Relaxed structures from a DFT study of NO adsorbed on Ru(0001) precovered with 3.1 Me-amd per nm²

They can include metastable forms and reference structures, such as a clean host or a free molecule. Learned potentials proposed many of the starting structures, and made any amorphous part.

A slab (C20H45N11ORu100), relaxed in rev-vdW-DF2 with the first 50 atoms held:
177
Lattice="13.5531 0 0 -6.7765 11.7373 0 0 0 25" pbc="T T F"
Ru 0 1.565 6
Ru 2.711 1.565 6
Ru 5.421 1.565 6
Ru 8.132 1.565 6
Ru 10.842 1.565 6
Ru -1.355 3.912 6
Ru 1.355 3.912 6
Ru 4.066 3.912 6
Ru 6.777 3.912 6
Ru 9.487 3.912 6
Ru -2.711 6.26 6
Ru 0 6.26 6
Ru 2.711 6.26 6
Ru 5.421 6.26 6
Ru 8.132 6.26 6
Ru -4.066 8.607 6
Ru -1.355 8.607 6
Ru 1.355 8.607 6
Ru 4.066 8.607 6
Ru 6.776 8.607 6
Ru -5.421 10.955 6
Ru -2.711 10.955 6
Ru 0 10.955 6
Ru 2.711 10.955 6
Ru 5.421 10.955 6
Ru 1.355 0.782 8.138
Ru 4.066 0.782 8.138
Ru 6.777 0.782 8.138
Ru 9.487 0.782 8.138
Ru 12.198 0.782 8.138
Ru 0 3.13 8.138
Ru 2.711 3.13 8.138
Ru 5.421 3.13 8.138
Ru 8.132 3.13 8.138
Ru 10.843 3.13 8.138
Ru -1.355 5.477 8.138
Ru 1.355 5.477 8.138
Ru 4.066 5.477 8.138
Ru 6.777 5.477 8.138
Ru 9.487 5.477 8.138
Ru -2.711 7.825 8.138
Ru 0 7.825 8.138
Ru 2.711 7.825 8.138
Ru 5.421 7.825 8.138
Ru 8.132 7.825 8.138
Ru -4.066 10.172 8.138
Ru -1.355 10.172 8.138
Ru 1.355 10.172 8.138
Ru 4.066 10.172 8.138
Ru 6.777 10.172 8.138
Ru -0.015 1.559 10.274
Ru 2.726 1.563 10.274
Ru 5.43 1.555 10.281
Ru 8.129 1.564 10.28
Ru 10.839 1.552 10.29
Ru -1.342 3.916 10.266
Ru 1.354 3.911 10.277
Ru 4.046 3.911 10.265
Ru 6.777 3.884 10.273
Ru 9.488 3.897 10.288
Ru -2.707 6.255 10.263
Ru -0.007 6.261 10.259
Ru 2.714 6.259 10.257
Ru 5.409 6.267 10.26
Ru 8.143 6.265 10.256
Ru -4.064 8.595 10.269
Ru -1.346 8.604 10.268
Ru 1.358 8.601 10.258
Ru 4.074 8.601 10.275
Ru 6.781 8.606 10.299
Ru -5.425 10.941 10.277
Ru -2.721 10.952 10.257
Ru 0.021 10.971 10.275
Ru 2.697 10.969 10.276
Ru 5.443 10.953 10.271
Ru 1.366 0.747 12.287
Ru 6.762 5.44 12.274
Ru -1.342 5.485 12.305
Ru 4.059 5.486 12.299
Ru 0.026 7.842 12.307
Ru 2.688 7.843 12.307
Ru -1.329 10.144 12.285
Ru 1.363 10.101 12.326
Ru -4.043 10.176 12.301
Ru 4.029 10.15 12.286
Ru 4.104 0.751 12.366
Ru 12.154 0.763 12.375
Ru 0.041 3.141 12.361
Ru 2.661 3.13 12.362
Ru 5.351 3.157 12.382
Ru 8.126 3.172 12.394
Ru 10.905 3.153 12.37
Ru 1.349 5.496 12.411
Ru 9.444 5.487 12.35
Ru -2.673 7.813 12.407
Ru 5.399 7.844 12.405
Ru 8.163 7.754 12.358
Ru 6.827 10.126 12.408
Ru 6.715 0.766 12.492
Ru 9.544 0.766 12.49
N 8.129 1.611 13.691
N 5.285 0.717 14.245
N 10.95 0.716 14.249
H 0.934 0.897 14.216
N 1.327 3.005 14.206
H 6.76 5.775 14.227
N 8.753 6.553 14.23
H -1.663 10.351 14.312
N 11.05 3.02 14.446
H 4.168 10.325 14.36
N 5.172 3.016 14.463
N 1.348 5.299 14.518
N -2.785 7.646 14.515
N 5.402 8.15 14.501
N 7.124 9.7 14.465
H -4.552 10.655 14.477
H 4.716 5.032 14.633
H -2.138 5.067 14.6
H 3.731 6.926 14.626
H 1.232 7.36 14.831
H -0.886 8.457 14.822
C 1.297 1.716 14.893
O 8.124 1.702 14.95
C 7.654 5.858 14.896
C 5.26 1.841 15.04
C 10.969 1.851 15.035
C 1.364 4.095 15.044
C -1.438 11.202 14.991
C 4.053 11.213 15.017
C -3.828 7.051 15.059
H 7.929 4.839 15.222
C 6.269 8.929 15.151
C -5.284 10.228 15.196
H 2.281 1.421 15.298
C -2.392 4.218 15.259
C 4.92 4.179 15.298
C 4.339 7.552 15.293
C 1.281 6.438 15.426
C -1.73 8.082 15.416
H -0.448 11.022 15.445
H 3.061 11.128 15.496
H 0.535 1.686 15.696
H 7.236 6.431 15.741
H 3.666 8.316 15.731
H 10.203 4.443 15.756
H -4.758 9.449 15.771
H -2.227 11.145 15.765
H 4.852 11.122 15.772
H 4.04 4.038 15.947
H 5.786 4.436 15.934
H -5.554 11.05 15.887
H -1.6 4.134 16.025
H -1.362 7.249 16.035
H 0.388 6.381 16.069
H 2.164 6.498 16.084
H 4.721 6.917 16.117
H -2.072 8.879 16.103
C 5.33 1.695 16.538
C 10.879 1.715 16.532
C 1.403 3.878 16.539
C -3.906 6.906 16.563
C 6.256 8.95 16.667
H 6.131 0.993 16.804
H 10.009 1.095 16.79
H 2.066 3.044 16.805
H 0.401 3.627 16.928
H 8.827 6.265 16.895
H 11.776 1.227 16.951
H 4.386 1.304 16.956
H 5.547 2.651 17.024
H 10.754 2.684 17.022
H -2.971 6.481 16.957
H -4.024 7.89 17.048
H 5.233 9.099 17.04
H 1.748 4.77 17.071
H 6.609 7.995 17.092
H 6.882 9.75 17.076

A slab (C20H45N11ORu100), relaxed in rev-vdW-DF2 with the first 50 atoms held:
177
Lattice="13.5531 0 0 -6.7765 11.7373 0 0 0 25" pbc="T T F"
Ru 0 1.565 6
Ru 2.711 1.565 6
Ru 5.421 1.565 6
Ru 8.132 1.565 6
Ru 10.842 1.565 6
Ru -1.355 3.912 6
Ru 1.355 3.912 6
Ru 4.066 3.912 6
Ru 6.777 3.912 6
Ru 9.487 3.912 6
Ru -2.711 6.26 6
Ru 0 6.26 6
Ru 2.711 6.26 6
Ru 5.421 6.26 6
Ru 8.132 6.26 6
Ru -4.066 8.607 6
Ru -1.355 8.607 6
Ru 1.355 8.607 6
Ru 4.066 8.607 6
Ru 6.776 8.607 6
Ru -5.421 10.955 6
Ru -2.711 10.955 6
Ru 0 10.955 6
Ru 2.711 10.955 6
Ru 5.421 10.955 6
Ru 1.355 0.782 8.138
Ru 4.066 0.782 8.138
Ru 6.777 0.782 8.138
Ru 9.487 0.782 8.138
Ru 12.198 0.782 8.138
Ru 0 3.13 8.138
Ru 2.711 3.13 8.138
Ru 5.421 3.13 8.138
Ru 8.132 3.13 8.138
Ru 10.843 3.13 8.138
Ru -1.355 5.477 8.138
Ru 1.355 5.477 8.138
Ru 4.066 5.477 8.138
Ru 6.777 5.477 8.138
Ru 9.487 5.477 8.138
Ru -2.711 7.825 8.138
Ru 0 7.825 8.138
Ru 2.711 7.825 8.138
Ru 5.421 7.825 8.138
Ru 8.132 7.825 8.138
Ru -4.066 10.172 8.138
Ru -1.355 10.172 8.138
Ru 1.355 10.172 8.138
Ru 4.066 10.172 8.138
Ru 6.777 10.172 8.138
Ru 10.834 1.548 10.265
Ru 0.012 1.58 10.282
Ru 2.706 1.563 10.281
Ru 5.412 1.571 10.259
Ru 8.128 1.558 10.268
Ru -1.363 3.915 10.274
Ru 1.358 3.896 10.268
Ru 4.065 3.915 10.27
Ru 6.776 3.919 10.269
Ru 9.477 3.901 10.258
Ru -0.01 6.248 10.27
Ru -2.696 6.257 10.271
Ru 2.721 6.253 10.259
Ru 5.432 6.263 10.284
Ru 8.111 6.264 10.281
Ru -4.065 8.608 10.277
Ru -1.365 8.604 10.258
Ru 1.376 8.611 10.276
Ru 4.069 8.609 10.272
Ru 6.783 8.602 10.294
Ru 0.009 10.944 10.28
Ru 2.71 10.949 10.266
Ru 5.422 10.946 10.274
Ru -5.423 10.963 10.282
Ru -2.703 10.955 10.274
Ru 4.083 0.79 12.304
Ru 12.218 0.786 12.3
Ru 5.436 3.128 12.298
Ru 8.116 3.111 12.305
Ru 9.476 5.433 12.281
Ru 1.405 5.498 12.29
Ru 4.044 5.484 12.311
Ru -2.747 7.815 12.349
Ru 0.024 7.78 12.287
Ru 2.717 7.763 12.315
Ru -1.302 10.148 12.348
Ru 6.757 10.182 12.321
Ru 1.332 0.821 12.41
Ru 6.713 0.795 12.402
Ru 9.477 0.805 12.379
Ru 2.721 3.117 12.403
Ru 10.812 3.088 12.384
Ru -0.058 3.168 12.352
Ru -1.35 5.425 12.374
Ru 6.757 5.489 12.432
Ru 5.419 7.839 12.41
Ru 8.205 7.849 12.371
Ru -4.033 10.18 12.377
Ru 4.098 10.164 12.396
Ru 1.303 10.134 12.463
N 2.736 10.968 13.663
N -3.921 7.744 14.225
N -0.066 9.964 14.214
N -0.757 4.489 14.289
H 9.423 5.612 14.324
H -0.363 7.848 14.267
H 0.987 5.713 14.372
N 6.576 0.511 14.486
N 1.143 1.196 14.478
N 2.663 2.951 14.503
N 10.916 3.139 14.473
N 6.601 5.699 14.532
N 5.535 7.766 14.497
N -3.77 10.045 14.457
H 3.533 0.327 14.619
H 4.306 4.229 14.638
H 4.983 9.777 14.631
H 9.165 2.027 14.675
H 7.7 3.947 14.745
H 5.909 2.44 14.75
H 7.072 11.039 14.754
C 0.004 8.685 14.919
O 2.758 11.012 14.92
C 9.72 6.483 14.956
C -3.789 8.857 15.02
C -0.037 11.068 15.034
H 12.723 0.641 15.065
C 1.815 2.139 15.15
C -1.67 3.814 15.06
C 0.261 5.213 15.052
C 0.224 0.316 15.188
C 5.996 6.713 15.169
C 9.982 2.4 15.311
C 3.501 3.853 15.289
H -2.805 6.284 15.305
H 1.025 8.442 15.261
C 5.003 8.881 15.27
C -3.368 11.184 15.27
C 6.31 1.628 15.368
C 7.124 4.637 15.376
H 3.962 8.711 15.599
H 0.848 4.549 15.7
H 2.951 4.742 15.655
H -0.177 6.023 15.665
H 10.452 1.512 15.77
H 9.025 6.45 15.809
H -0.696 8.648 15.775
H -2.403 10.996 15.763
H 7.222 1.989 15.872
H 6.321 4.066 15.867
H -4.117 11.431 16.038
H 5.557 1.376 16.139
H 9.548 3.032 16.108
H 5.629 9.122 16.149
H 3.969 3.349 16.154
H 7.79 5.009 16.177
H 0.436 0.225 16.267
C -3.665 8.685 16.515
C 0.204 10.903 16.513
C -1.617 3.836 16.572
C 1.656 2.265 16.654
C 5.808 6.649 16.674
H 0.994 10.159 16.672
H -2.826 8.022 16.779
H -4.579 8.216 16.916
H 7.318 0.106 16.96
H 0.615 2.113 16.96
H 11.865 2.815 16.975
H 1.969 3.25 17.015
H -0.715 4.303 16.972
H -2.486 4.389 16.969
H 5.693 5.615 17.018
H 4.917 7.207 16.982
H -3.527 9.638 17.031
H -0.697 10.568 17.057
H 2.268 1.516 17.186
H 6.67 7.079 17.213

A slab (C20H45N11ORu100), relaxed in rev-vdW-DF2 with the first 50 atoms held:
177
Lattice="13.5531 0 0 -6.7765 11.7373 0 0 0 25" pbc="T T F"
Ru 0 1.565 6
Ru 2.711 1.565 6
Ru 5.421 1.565 6
Ru 8.132 1.565 6
Ru 10.842 1.565 6
Ru -1.355 3.912 6
Ru 1.355 3.912 6
Ru 4.066 3.912 6
Ru 6.777 3.912 6
Ru 9.487 3.912 6
Ru -2.711 6.26 6
Ru 0 6.26 6
Ru 2.711 6.26 6
Ru 5.421 6.26 6
Ru 8.132 6.26 6
Ru -4.066 8.607 6
Ru -1.355 8.607 6
Ru 1.355 8.607 6
Ru 4.066 8.607 6
Ru 6.776 8.607 6
Ru -5.421 10.955 6
Ru -2.711 10.955 6
Ru 0 10.955 6
Ru 2.711 10.955 6
Ru 5.421 10.955 6
Ru 1.355 0.782 8.138
Ru 4.066 0.782 8.138
Ru 6.777 0.782 8.138
Ru 9.487 0.782 8.138
Ru 12.198 0.782 8.138
Ru 0 3.13 8.138
Ru 2.711 3.13 8.138
Ru 5.421 3.13 8.138
Ru 8.132 3.13 8.138
Ru 10.843 3.13 8.138
Ru -1.355 5.477 8.138
Ru 1.355 5.477 8.138
Ru 4.066 5.477 8.138
Ru 6.777 5.477 8.138
Ru 9.487 5.477 8.138
Ru -2.711 7.825 8.138
Ru 0 7.825 8.138
Ru 2.711 7.825 8.138
Ru 5.421 7.825 8.138
Ru 8.132 7.825 8.138
Ru -4.066 10.172 8.138
Ru -1.355 10.172 8.138
Ru 1.355 10.172 8.138
Ru 4.066 10.172 8.138
Ru 6.777 10.172 8.138
Ru -0.012 1.558 10.274
Ru 2.727 1.563 10.273
Ru 5.43 1.555 10.278
Ru 8.13 1.565 10.281
Ru 10.839 1.553 10.293
Ru -1.339 3.913 10.275
Ru 1.355 3.909 10.278
Ru 4.048 3.912 10.258
Ru 6.785 3.901 10.267
Ru 9.49 3.904 10.291
Ru -2.709 6.259 10.283
Ru -0.005 6.259 10.26
Ru 2.712 6.26 10.255
Ru 5.418 6.254 10.256
Ru 8.139 6.267 10.278
Ru -4.054 8.584 10.276
Ru -1.359 8.603 10.276
Ru 1.355 8.6 10.256
Ru 4.062 8.601 10.261
Ru 6.776 8.605 10.274
Ru -5.428 10.946 10.266
Ru -2.714 10.961 10.258
Ru 0.021 10.97 10.277
Ru 2.697 10.969 10.272
Ru 5.439 10.955 10.266
Ru 1.361 0.737 12.29
Ru -1.334 5.472 12.31
Ru 4.062 5.484 12.291
Ru 6.769 5.464 12.29
Ru 0.024 7.847 12.306
Ru 2.684 7.84 12.302
Ru -1.328 10.145 12.289
Ru 1.359 10.099 12.326
Ru 4.04 10.139 12.281
Ru -4.029 10.181 12.285
Ru 12.168 0.747 12.376
Ru 4.117 0.77 12.367
Ru 0.057 3.117 12.369
Ru 2.676 3.133 12.355
Ru 10.919 3.139 12.38
Ru 5.368 3.171 12.368
Ru 8.128 3.156 12.386
Ru 1.356 5.487 12.412
Ru 9.455 5.493 12.402
Ru -2.681 7.778 12.431
Ru 5.402 7.808 12.386
Ru 8.079 7.855 12.357
Ru 6.811 10.132 12.365
Ru 6.723 0.773 12.493
Ru 9.55 0.755 12.488
N 8.145 1.594 13.7
N 10.944 0.654 14.238
H 1.789 0.869 14.229
N 1.418 2.983 14.218
N 7.499 9.108 14.239
N 5.293 0.77 14.252
H -4.075 9.922 14.318
H 4.161 10.256 14.328
H -1.455 10.398 14.329
N 11.148 2.953 14.455
N 5.235 3.073 14.45
H 7.615 4.492 14.484
N 1.361 5.28 14.517
N 9.193 5.862 14.465
N -2.676 7.456 14.529
N 5.498 7.97 14.48
H -1.797 4.947 14.645
H 5.254 5.143 14.588
H 3.761 6.861 14.683
H 1.358 7.347 14.814
H -0.852 8.44 14.795
C 1.455 1.694 14.913
O 8.144 1.655 14.959
C 11.032 1.779 15.031
C 5.244 1.902 15.039
C 6.484 8.639 15.037
C -4.969 9.764 14.97
C 4.041 11.143 14.991
C -1.402 11.269 15.012
C 1.369 4.078 15.05
C 5.04 4.28 15.237
C 8.164 5.136 15.193
C -3.599 6.712 15.155
H 0.477 1.407 15.337
C -2.033 4.084 15.29
C 4.391 7.511 15.305
C 1.291 6.428 15.414
C -1.714 8.118 15.397
H -5.264 10.75 15.368
H 3.047 11.051 15.465
H 3.994 4.37 15.577
H 3.756 8.351 15.645
H -0.449 11.179 15.566
H 2.231 1.667 15.701
H 7.433 5.816 15.668
H 4.837 11.037 15.75
H -2.255 11.144 15.705
H -4.588 9.142 15.796
H -1.142 3.858 15.896
H -2.139 9.008 15.897
H 10.702 4.373 15.966
H 8.577 4.454 15.962
H 0.334 6.445 15.959
H 5.712 4.339 16.109
H 2.108 6.429 16.156
H 4.726 6.937 16.188
H -1.344 7.447 16.191
C 11.009 1.631 16.53
C 5.208 1.751 16.536
C 1.343 3.872 16.549
C 6.51 8.92 16.521
C -3.73 6.804 16.665
H 6.837 9.95 16.721
H 10.182 0.971 16.824
H 0.721 3.012 16.829
H 4.365 1.12 16.858
H 11.945 1.188 16.913
H 6.135 1.263 16.877
H 2.358 3.671 16.936
H 10.861 2.594 17.027
H 5.12 2.714 17.046
H 8.828 6.501 17.007
H -3.534 7.819 17.032
H 7.218 8.253 17.043
H 5.525 8.784 16.977
H 0.96 4.753 17.074
H -3.001 6.143 17.166

A slab (C20H45N10Ru100), relaxed in rev-vdW-DF2 with the first 50 atoms held:
175
Lattice="13.5531 0 0 -6.7765 11.7373 0 0 0 25" pbc="T T F"
Ru 0 1.565 6
Ru 2.711 1.565 6
Ru 5.421 1.565 6
Ru 8.132 1.565 6
Ru 10.842 1.565 6
Ru -1.355 3.912 6
Ru 1.355 3.912 6
Ru 4.066 3.912 6
Ru 6.777 3.912 6
Ru 9.487 3.912 6
Ru -2.711 6.26 6
Ru 0 6.26 6
Ru 2.711 6.26 6
Ru 5.421 6.26 6
Ru 8.132 6.26 6
Ru -4.066 8.607 6
Ru -1.355 8.607 6
Ru 1.355 8.607 6
Ru 4.066 8.607 6
Ru 6.776 8.607 6
Ru -5.421 10.955 6
Ru -2.711 10.955 6
Ru 0 10.955 6
Ru 2.711 10.955 6
Ru 5.421 10.955 6
Ru 1.355 0.782 8.138
Ru 4.066 0.782 8.138
Ru 6.777 0.782 8.138
Ru 9.487 0.782 8.138
Ru 12.198 0.782 8.138
Ru 0 3.13 8.138
Ru 2.711 3.13 8.138
Ru 5.421 3.13 8.138
Ru 8.132 3.13 8.138
Ru 10.843 3.13 8.138
Ru -1.355 5.477 8.138
Ru 1.355 5.477 8.138
Ru 4.066 5.477 8.138
Ru 6.777 5.477 8.138
Ru 9.487 5.477 8.138
Ru -2.711 7.825 8.138
Ru 0 7.825 8.138
Ru 2.711 7.825 8.138
Ru 5.421 7.825 8.138
Ru 8.132 7.825 8.138
Ru -4.066 10.172 8.138
Ru -1.355 10.172 8.138
Ru 1.355 10.172 8.138
Ru 4.066 10.172 8.138
Ru 6.777 10.172 8.138
Ru -0.015 1.557 10.28
Ru 2.731 1.562 10.28
Ru 5.426 1.559 10.269
Ru 8.13 1.56 10.298
Ru 10.84 1.558 10.279
Ru -1.345 3.907 10.283
Ru 1.356 3.907 10.278
Ru 4.053 3.908 10.264
Ru 6.786 3.912 10.261
Ru 9.489 3.913 10.281
Ru -2.71 6.257 10.286
Ru -0.006 6.258 10.259
Ru 2.711 6.26 10.253
Ru 5.418 6.253 10.255
Ru 8.136 6.271 10.282
Ru -4.055 8.587 10.279
Ru -1.362 8.6 10.279
Ru 1.353 8.605 10.26
Ru 4.061 8.6 10.262
Ru 6.774 8.608 10.273
Ru -5.429 10.946 10.271
Ru -2.714 10.959 10.265
Ru 0.013 10.964 10.271
Ru 2.697 10.964 10.267
Ru 5.436 10.955 10.271
Ru 1.361 0.732 12.298
Ru 8.126 3.122 12.319
Ru -1.331 5.472 12.31
Ru 4.057 5.487 12.289
Ru 6.762 5.48 12.289
Ru 0.023 7.844 12.308
Ru 2.679 7.837 12.301
Ru -1.336 10.132 12.294
Ru 1.355 10.148 12.321
Ru 4.043 10.134 12.28
Ru -4.026 10.185 12.294
Ru 12.16 0.75 12.374
Ru 4.131 0.769 12.377
Ru 6.748 0.796 12.393
Ru 9.522 0.776 12.394
Ru 0.062 3.117 12.368
Ru 2.675 3.136 12.358
Ru 10.873 3.119 12.383
Ru 5.419 3.16 12.371
Ru 1.355 5.487 12.413
Ru 9.457 5.484 12.394
Ru -2.694 7.772 12.438
Ru 5.401 7.804 12.389
Ru 8.074 7.861 12.36
Ru 6.808 10.136 12.374
N 10.762 0.662 14.24
H 1.812 0.891 14.25
N 1.455 3.002 14.237
N 7.492 9.098 14.246
N 5.457 0.786 14.252
H -4.078 9.892 14.338
H 3.749 10.271 14.305
H -1.002 10.437 14.336
N 11.089 2.949 14.461
N 5.322 3.084 14.455
H 7.923 4.093 14.544
N 1.364 5.301 14.516
N 9.259 5.709 14.469
N -2.723 7.418 14.536
N 5.483 7.971 14.48
H -1.773 4.922 14.616
H 5.437 5.148 14.63
H 3.755 6.845 14.68
H 1.315 7.37 14.794
H -0.93 8.443 14.813
C 1.508 1.719 14.94
C 10.983 1.765 15.027
C 5.308 1.908 15.035
C 6.465 8.644 15.039
C -4.978 9.749 14.985
C 3.876 11.144 14.986
C -1.241 11.283 15.013
C 1.399 4.103 15.06
C 5.073 4.292 15.221
C 8.347 4.859 15.218
C -3.609 6.624 15.155
C -1.927 4.041 15.261
C 4.373 7.51 15.299
H 0.539 1.437 15.391
H 3.99 4.444 15.376
C 1.251 6.455 15.4
C -1.802 8.133 15.407
H -5.267 10.74 15.373
H -2.189 11.042 15.524
H 7.499 5.431 15.636
H 3.727 8.346 15.627
H 4.769 10.942 15.599
H 2.966 11.118 15.617
H 2.301 1.695 15.71
H -0.953 3.768 15.692
H -0.412 11.288 15.747
H -4.614 9.127 15.819
H 0.278 6.459 15.919
H -2.254 9.038 15.852
H 8.848 4.324 16.049
H 10.951 4.332 16.081
H 5.59 4.306 16.196
H 2.049 6.481 16.163
H 4.707 6.949 16.192
H -1.441 7.501 16.237
C 11.138 1.586 16.518
C 5.132 1.751 16.526
C 6.472 8.949 16.519
C 1.396 3.921 16.563
C -3.809 6.736 16.656
H 6.792 9.985 16.703
H 4.409 0.957 16.759
H 12.073 1.049 16.758
H 10.313 0.984 16.924
H 0.851 3.019 16.867
H 2.428 3.818 16.946
H 8.699 6.537 16.925
H 6.084 1.464 17.003
H 11.155 2.543 17.046
H 4.783 2.674 16.997
H -3.543 7.731 17.032
H 5.481 8.816 16.964
H 0.942 4.777 17.072
H 7.177 8.297 17.061
H -3.192 6.006 17.208
